Computed values

compound, symmetry, case, method, remark, work function [eV]
rhombohedral AlAg6, "R-3, #148", "(0001) face, 4.7 Å thick", r2SCAN, -, 4.4
HfPtSe3Te, Cm, "sheet, 2 layers", vdW-DF2, doubtful, 5.0
CuPd2Fe, -, "(100) slab, ~8 Å thick ({110} of the parent tetragonal lattice), outermost Cu replaced by Ni", LDA, -, 4.9
Au5Zn2Al2, C2/m, "(001) surface, 20.7 Å film", r²SCAN+SOC, -, 4.5
tetragonal GaPd7As2, "I4/mmm, #139", "(100) face, 3.9 Å thick", r2SCAN, -, 4.7
hexagonal LaC8, "P6/mmm, #191", "(10-10) face, 8.6 Å thick", LDA, -, 2.2
PdPtZrSc, -, "(110) slab, ~9 Å thick, outermost Pd replaced by Ag", r2SCAN, -, 3.8
MoReS4, C2/m, "sheet, 2 layers", GAM, -, 5.7